With RPBE//rev-vdW-DF2, we obtain for the surface step AlH(CH3)2(ads) → AlH(CH3)(ads) + CH3(ads) on Al/Ir-terminated IrAl(110) with a preadsorbed F coverage of 9.8 nm⁻² (periodic surface cell of 1.02 square nanometres) (remark: this method puts whole depositions too far uphill; the surface itself rearranges; the layer rearranges into a higher form than its reference, and a lower one may exist; an adsorbed state may be short-lived; it may split as it lands; the layer has a lower arrangement that the search missed; the search may have missed a lower arrangement of the layer; may include a further rebuilding of the surface) a reaction energy (each species adsorbed separately) of -0.55 eV.